{"compound": "an O dangling bond (backed by one Ge) near the interface of GeO2 on Ge(001)", "system": "5.0 Å into the amorphous GeO2 from interface 2", "method": "HISS", "remark": "one site in one model; shallow levels aren't counted", "stable charge state q for E_F = E_V (Ge) [e]": 0.00, "stable charge state at the Ge CBM [e]": -1}